Calculated properties

formula; symmetry; case; method; remark; result
O diffusing along the Rh(111)/TiN(111) CSL interface (N termination); -; matched at 16:13 surface cells, rotated by 13.9°, TiN strained by -0.4% and -0.4%; PBEsol; "the same calculation in r2SCAN missed its lab check; an idealized interface; metastable, as the host can rebuild around the defect"; "activation energy including any defect formation (along [-101]) 2.05 eV; activation energy including any defect formation (along [1-21]) 2.05 eV; activation energy in the easiest direction minus the bulk's 0.57 eV; activation energy in the easiest direction minus the bulk's, plus the segregation energy -0.70 eV"
fluorinated monoclinic HfO2(-111), with 18.3 F per nm²; -; ligand transfer F* + B(OCH3)3 → OCH3* + BF(OCH3)2, which hands OCH3 to a top Hf atom (originally bonded to 5 F and 3 O), 1.31 nm² cell; r²SCAN+rVV10; "not checked against measurements; the starting site has a lower form; the surface is metastable, as it has a lower form"; "adsorption energy before reaction (negative if bound) -0.98 eV; reaction energy (from the separated reactants to the separated products, in the surface's lowest form found) -0.35 eV"
amorphous Ga-Zn-O with Ga:Zn = 1:2; -; "Zn atom (bonded to 4 O; 2.83 Å from the defect) at interstitial H (charge -1; as H on metal; nearest metals Ga at 1.6 Å, Zn at 1.7 Å, Zn at 2.8 Å, Ga at 3.1 Å and Zn at 3.4 Å)"; r2SCAN; "not checked against measurements; a learned potential made the glass; usually not the lowest form at this charge; includes a lasting rearrangement of the glass; without the cell's charged background, about 0.2 eV higher per unit of positive charge; with the core hole its sign may differ"; "initial-state Zn 1s binding-energy shift (relative to its element's mean in the defect-free film) 0.09 eV; initial-state Zn 1s binding-energy shift (relative to the same atom without the defect) 0.11 eV"
Ge(111), with one H on each top Ge atom; -; etch step (*Ge)SiHF2 → *GeH + SiF2(g) (SiF2 leaving), 1.25 nm² cell; HSE06-D3(BJ)//r²SCAN+rVV10; its k-points omit Γ, so the gap may be too wide; "calculated gap of the thin slab with its surface states (before the step) 1.82 eV; highest occupied level of the slab (before the step, relative to vacuum) -5.10 eV; lowest unoccupied level of the slab (before the step, relative to vacuum) -3.28 eV; calculated gap of the thin slab with its surface states (at the transition state) 1.72 eV; calculated gap of the thin slab with its surface states (after the step, with any gaseous product gone) 1.82 eV; highest occupied level of the slab (after the step, with any gaseous product gone, relative to vacuum) -4.87 eV"
polar orthorhombic (Pca21) ZrO2 with Al on 6.25% of the cation sites and compensating vacancies on 1.56% of the O sites, with the dopants filling adjacent cation planes in turn, normal to the polar phase's c axis; -; stress-free, Zr30Al2O63 cell, uniform polarization reversal with the polar and spacer layers swapping roles; LDA; "the same calculation in r2SCAN+rVV10 missed its lab check; real films switch at far lower fields"; "intrinsic coercive field from the path's steepest slope (forward) 7.2 MV/cm; intrinsic coercive field from the path's steepest slope (backward) 5.6 MV/cm"
a 3-atom Co cluster on bare bixbyite In2O3(111); -; lowest form found, including any reaction with the surface; rev-vdW-DF2; "the same calculation in r2SCAN+rVV10 missed its lab check; it reacts with the surface, and a lower structure may well be missing; its magnetic state differs between methods"; "binding energy per atom against isolated adatoms (positive if bound) 0.33 eV; energy per atom relative to the bulk metal 1.19 eV; binding energy per atom against free atoms (positive if bound) 3.98 eV"
SnO2; P4_2/mnm; rutile-type structure, in tension along [100], other stresses relaxed; r2SCAN; past the first instability in r2SCAN; "strain energy (at 25% tensile strain) 260.7 meV/atom; strain energy (at 27.5% tensile strain) 303.6 meV/atom; strain energy (at 30% tensile strain) 346.5 meV/atom; strain energy (at 32.5% tensile strain) 388.6 meV/atom; strain energy (at 35% tensile strain) 429.2 meV/atom"
gaseous SnCl3(OH); -; name: trichloro(hydroxo)tin; binary-encounter-Bethe (BEB) theory on G0W0 levels//ωB97X-D3(BJ); not checked against measurements; "electron-impact ionization rate coefficient (Maxwellian electrons, kT = 2 eV) 1.9e-16 m³/s; electron-impact ionization rate coefficient (Maxwellian electrons, kT = 3 eV) 2.1e-15 m³/s; electron-impact ionization rate coefficient (Maxwellian electrons, kT = 5 eV) 1.7e-14 m³/s; electron-impact ionization rate coefficient (Maxwellian electrons, kT = 10 eV) 9.8e-14 m³/s"
InP(110) (clean surface); -; "reaction Si2H6(g) → SiH3* + SiH3* (dissociative adsorption; SiH3 goes to the In atom and SiH3 to the P atom) at two top atoms that face each other across a trough (bare In and bare P), 1.47 nm² cell"; r²SCAN+rVV10; -; "length of the new Si-In bond in the product 2.60 Å; length of the new Si-P bond in the product 2.24 Å"
α-cristobalite SiO2(101) with 4.9 single silanols per nm²; -; "band of the O-C stretch of CH3 bonded to O (the 3rd highest in wavenumber of 3 such; one mode per cell) at the reacting site after the step O-H* + Hf(OMe)4 → O-Hf(OMe)3* + MeOH, 1.6 nm² cell"; rev-vdW-DF2; "such values missed their lab check in r2SCAN+rVV10; the product may have lower forms"; harmonic wavenumber 1032 cm-1
dissociation of adsorbed AlI4 into AlI3* and I* on Al-terminated ZrAl3(110) (D0₂₃ structure); -; -; optB88-vdW//rev-vdW-DF2; "the same calculation in rev-vdW-DF2 missed its lab check; no saddle, as the path falls straight to the products"; energy of the proposed path's top above the adsorbed reactant 0.11 eV
alpha-Al2O3; -; Ta hopping between interstitial positions, path: the lowest for long-range travel along one line, charge +2; PBEsol; "a rival form or path lies close; the supercell may bias an open shell's anisotropy; not checked against measurements"; "lowest principal value of the saddle's elastic dipole less the ground state's orientation average (positive if it expands the crystal) -2.8 eV; middle principal value of the saddle's elastic dipole less the ground state's orientation average (positive if it expands the crystal) 5.8 eV; highest principal value of the saddle's elastic dipole less the ground state's orientation average (positive if it expands the crystal) 6.3 eV"
Ge4Se3S; P-1; interstitial Pd, an ordered alloy; DD-RSH-CAM; "a lower state may be missing; less sure for a partly filled d or f shell; a charge may not be stable; this method missed its lab check"; "transition level above valence band (+2/+1) 0.17 eV; transition level below conduction band (+2/+1) 1.25 eV; transition level above valence band (+1/0) 0.41 eV; transition level below conduction band (+1/0) 1.01 eV"
Ti(CH3CH(CH2)O)(CH3CH(CH3)O)3 adsorbed on Si/Ti-terminated C54-TiSi2(131) (axes a < b < c); -; -; RPBE//rev-vdW-DF2; the same calculation in rev-vdW-DF2 missed its lab check; formation energy (against Ti(s), CH4(g), H2O(g) and H2(g)) 6.39 eV
Ru2Al3; I4/mmm; point defect In(Al), the lowest of the inequivalent sites, rich limits set by the pure elements or spontaneous vacancies, ignoring other compounds; RPBE on r²SCAN geometries; not checked against measurements; "solution energy (Ru-rich, In from bulk In) 0.62 eV; solution energy (Al-rich, In from bulk In) 1.74 eV"
Y,Nb co-doped antipolar orthorhombic Pbca HfO2 with 6.25% Y and 6.25% Nb on the cation sites; -; clamped to the polar phase's (001) plane at 0% biaxial strain, in its own lowest orientation, one quasi-random Hf28Y2Nb2O64 cell; LDA; not checked against measurements; energy relative to the polar Pca21 film -16.2 meV per formula unit
RuCp2 adsorbed on bare tetragonal W2N(001), of the β-Mo2N type; -; coverage 0.68 per nm², intact; r²SCAN+rVV10; "partly dissociated, with a bond stretched by over 18%; the surface is metastable, as it has a lower form"; "shortest bond from adsorbate Ru to surface W 2.47 Å; shortest bond from adsorbate C to surface W 2.21 Å; shortest bond from adsorbate Ru to surface N 2.13 Å; shortest bond from adsorbate H to surface W 2.06 Å; largest change in Ru-C bond length on adsorption 1.906 Å; largest change in C-C bond length on adsorption 0.119 Å"
amorphous mixed oxide of indium, gallium and zinc in the atomic proportions 5:1:6; -; "O atom (bonded to 4 In; 3.01 Å from the defect) at interstitial H (charge -1; as a hydroxyl; nearest metals In at 2.6 Å, In at 2.6 Å, In at 2.6 Å, Ga at 2.7 Å and Zn at 2.9 Å)"; r2SCAN; "such values missed their lab check; a learned potential made the glass; it may ionize in a larger cell; metals trap two of the electrons, and in HSE06 such forms are almost never as stable as charge +1; includes a lasting rearrangement of the glass"; "quadrupole coupling C_Q of ¹⁷O 2.96 MHz; field-gradient asymmetry η 0.83"
clean TiN(100); -; "surface Ti atom (bonded to 5 N, and to Al of the adsorbate; 0.1 Å below the adsorbate-free surface's top heavy atom) beside the adsorbed product of the step AlCl3 → AlCl2* + Cl*, coverage 0.86 per nm²"; r²SCAN ΔSCF on r²SCAN+rVV10 geometries; "its lab check passed, but had no case like this; its calibration, in a metal, may not carry over; the product may have lower forms"; core-level Ti 2p3/2 binding energy (from the Fermi level, calibrated to one measured line) 454.67 eV
porous low-k organosilicate glass (SiCOH) with two methyl groups per three Si atoms (simulated as Si27C18O45H54); -; reaction Si-O + CH3OH → Si-OCH3 + H-O of one molecule with one Si-O bond, at one 1.62 Å bond picked as typical, with the attacked Si bonded to 3 O and 1 C, and the leaving O to 2 Si at an angle of 150° to the bond, with the molecule beside it, before it reacts; r²SCAN+rVV10; the glass is a bond-switching model; "Bader charge of the attacked Si 3.15 e; Bader charge of the leaving O -1.64 e; Bader charge of the molecule's O -1.17 e; Bader charge of the transferred H 0.61 e"
thermal ALD of ScSi on Sc/Si-terminated ScSi(010) (axes c < a < b) from Sc(Me-amd)3, then SiH2Cl2; -; doses: 10 Pa for 2 s then 100 Pa for 10 s, with 5 s purges, Me-amd: N,N'-dimethylacetamidinate; a mean-field microkinetic model on optB88-vdW//rev-vdW-DF2 (worse than guessing on published processes); "this model missed its lab check; the model has no silicide that is richer in Si; the model has no sink for the precursor's carbon, so any that stays limits growth; no growth of ScSi, with solid C favoured; that may be false, as this functional puts deposition too far uphill"; net Sc growth per cycle (200 °C) 0.00 atoms/nm²
GaN; P6_3mc; PKA on the N sublattice, wurtzite structure, bonded to 4 Ga, 192-atom cell at 0 K, kicked along [-0.37 1 -0.63 0.32], 20° from pointing at a bonded neighbour, on a line that passes 0.7 Å from the Ga atom 1.8 Å ahead, one trajectory after a recoil of 29.7 eV; r²SCAN molecular dynamics; -; "kinetic energy of the struck atom (at 293.3 fs) 0.12 eV; kinetic energy of the struck atom (at 438.9 fs) 0.47 eV"
gaseous Si(GeH3)(NMe2)3; -; name: tris(dimethylamino)(germyl)silane; ωB97M-V//ωB97X-D3(BJ); not checked against measurements; "vertical ionization energy 7.82 eV; adiabatic ionization energy 7.42 eV"
uncovered, distorted (100) face of TaN in its cubic phase; -; N atom (bonded to 2 C and Hf) of intact adsorbed Hf(NMe2)4, coverage 0.65 per nm²; r²SCAN+rVV10; "the thin slab distorts; the surface is metastable, as it has a lower form"; "shortest bond length N-C 1.44 Å; longest bond length N-C 1.45 Å; bond length N-Hf 2.06 Å; height above the adsorbate-free surface's top heavy atom 4.1 Å"
Nb on Mo's site beside Cl on S's site in free-standing monolayer 2H-MoS2; -; -; HSE06; not checked against measurements; binding energy (positive if they attract) (between neutral defects) 1.89 eV
bare Mo(110) surface; -; "band of the C-H stretch of CH3 bonded to two Mo and Pt (the highest in wavenumber of 3 such; one mode per cell) at the reacting site after the step Pt(MeCp)Me3 → Pt(MeCp)Me2* + Me*, 1.1 nm² cell"; PBEsol; "such values missed their lab check in r2SCAN+rVV10; other bonds also changed, which the equation doesn't show; the product may have lower forms"; harmonic wavenumber 2973 cm-1
Ge dangling bond (backed by three Si) with N in place of the Ge near the interface of SiO2 on relaxed Si0.75Ge0.25(001); -; 0.6 Å into the Si0.75Ge0.25 from interface 2; HSE06; "one site in one model; shallow levels aren't counted"; stable charge across the gap of Si0.75Ge0.25 0.00 e
gaseous IrO2Br2; -; name: dibromodioxoiridium; binary-encounter-Bethe (BEB) theory on Hartree-Fock orbitals with an ωB97M-V threshold; "not checked against measurements; its ionization threshold is unsure"; total electron-impact ionization cross section at 10 eV 0.00497 Å²
clean β-Mo2N(001); -; ordered monolayer of the thiol C6H6S (R-SH → RS* + ½ H2, R = phenyl), 3.69 molecules per nm², 2 per cell; rev-vdW-DF2; "r2SCAN+rVV10's magnetism here may be an artefact; a ring has leant over, and binds through its carbons"; "mean number of bonds to the surface 5 per molecule; mean bond length from the molecule's S to the surface's Mo 2.57 Å; mean bond length from the molecule's C to the surface's Mo 2.46 Å"
amorphous mixed oxide of indium, gallium and zinc in the atomic proportions 2:1:1; -; "Ga atom (bonded to 4 O; 2.45 Å from the defect) at interstitial H (charge +1; as a hydroxyl; nearest metals Ga at 2.4 Å, Ga at 2.6 Å, Ga at 2.8 Å, In at 3.1 Å and Zn at 3.1 Å)"; HSE06 on r²SCAN geometries; "such values missed their lab check; a learned potential made the glass"; quadrupole coupling C_Q of ⁷¹Ga -25.8 MHz
S substituting for Cu at the Σ5 (310)[001] symmetric tilt grain boundary in θ-CuAl2; -; one solute atom per 0.91 nm²; r2SCAN; "not checked against measurements; the solute relaxes over 1 Å off that site"; segregation energy from its most stable form, off the lattice sites beside an empty Cu site, in bulk CuAl2 (negative if bound) (most stable site) -0.69 eV
HCN adsorbed on Al-terminated NiAl(100); -; -; detailed balance with unit sticking on rev-vdW-DF2; this method missed its lab check on binding energies; "log10 of the desorption rate constant in s⁻¹ (200 °C) -8.5; log10 of the desorption rate constant in s⁻¹ (300 °C) -4.0; log10 of the desorption rate constant in s⁻¹ (400 °C) -0.9"